First-principles data

formula & space group & method & result \\
\hline
Mn$_2$TiTe$_4$ & C2/m & DFT (r2SCAN) & elastic modulus c$_{11}$ 83.0 GPa; elastic modulus c$_{12}$ 37.7 GPa; elastic modulus c$_{13}$ 29.1 GPa; elastic modulus c$_{22}$ 80.0 GPa; elastic modulus c$_{23}$ 32.4 GPa; elastic modulus c$_{33}$ 90.0 GPa \\
PtCrTe$_4$ & P2/m & r2SCAN+rVV10 & elastic modulus c$_{46}$ 9.5 GPa \\
Sc$_8$As$_3$PS$_4$ & R$\bar{3}$m & DFT (r2SCAN) & elastic modulus c$_{11}$ 182 GPa; elastic modulus c$_{12}$ 48.9 GPa; elastic modulus c$_{13}$ 61.5 GPa; elastic modulus c$_{33}$ 165 GPa; elastic modulus c$_{44}$ 80.8 GPa; elastic modulus c$_{14}$ -18.2 GPa \\
Y$_8$SnGe$_5$ & I$\bar{4}$ & DFT (r2SCAN) & elastic modulus c$_{16}$ -3.3 GPa \\
Y2Cu3Zn & Cm & DFT (r2SCAN) & elastic modulus c$_{11}$ 107 GPa; elastic modulus c$_{12}$ 68.2 GPa; elastic modulus c$_{13}$ 70.9 GPa; elastic modulus c$_{22}$ 135 GPa; elastic modulus c$_{23}$ 77.4 GPa; elastic modulus c$_{33}$ 102 GPa \\
Ba$_2$PdPtIn$_4$ & Amm2 & DFT (r2SCAN) & elastic modulus c$_{44}$ 22.2 GPa; elastic modulus c$_{55}$ 20.3 GPa; elastic modulus c$_{66}$ 43.3 GPa \\
Ba$_5$Sb$_2$O$_2$ & P4/mmm & r2SCAN+rVV10 & elastic modulus c$_{11}$ 61.2 GPa; elastic modulus c$_{12}$ 48.5 GPa; elastic modulus c$_{13}$ 22.6 GPa; elastic modulus c$_{33}$ 71.8 GPa; elastic modulus c$_{44}$ 17.1 GPa; elastic modulus c$_{66}$ 31.8 GPa \\
Y$_5$Zn & P4/mmm & DFT (r2SCAN) & elastic modulus c$_{11}$ 85.5 GPa; elastic modulus c$_{12}$ 14.4 GPa; elastic modulus c$_{13}$ 34.0 GPa; elastic modulus c$_{33}$ 66.4 GPa; elastic modulus c$_{44}$ 39.6 GPa; elastic modulus c$_{66}$ 17.7 GPa \\
ScTa6C3S6 & C2/m & DFT (r2SCAN) & elastic modulus c$_{46}$ -2.5 GPa \\
LaErO$_3$ & Pnma & DFT (r2SCAN) & elastic modulus c$_{44}$ 70.7 GPa; elastic modulus c$_{55}$ 72.1 GPa; elastic modulus c$_{66}$ 78.9 GPa \\
Zn2As2O7 & C2/c & DFT (r2SCAN) & elastic modulus c$_{46}$ -3.5 GPa \\
SrCaS$_2$ & R$\bar{3}$m & r2SCAN+rVV10 & elastic modulus c$_{11}$ 107 GPa; elastic modulus c$_{12}$ 29.8 GPa; elastic modulus c$_{13}$ 37.7 GPa; elastic modulus c$_{33}$ 101 GPa; elastic modulus c$_{44}$ 48.0 GPa; elastic modulus c$_{14}$ 11.5 GPa \\
CeP (cerium phosphide) & Fm$\bar{3}$m & r2SCAN+rVV10 & elastic modulus c$_{11}$ 180 GPa; elastic modulus c$_{12}$ 8.5 GPa; elastic modulus c$_{44}$ 37.8 GPa \\
Mg$_6$InGa & P4/mmm & DFT (r2SCAN) & elastic modulus c$_{11}$ 72.1 GPa; elastic modulus c$_{12}$ 33.5 GPa; elastic modulus c$_{13}$ 32.2 GPa; elastic modulus c$_{33}$ 72.6 GPa; elastic modulus c$_{44}$ 25.2 GPa; elastic modulus c$_{66}$ 26.0 GPa \\
La2PtGa3 & Pmm2 & DFT (r2SCAN) & elastic modulus c$_{44}$ 34.1 GPa; elastic modulus c$_{55}$ 26.7 GPa; elastic modulus c$_{66}$ 35.7 GPa \\
Ca6Ag2In & Immm & DFT (r2SCAN) & elastic modulus c$_{44}$ 18.7 GPa; elastic modulus c$_{55}$ 17.5 GPa; elastic modulus c$_{66}$ 17.1 GPa \\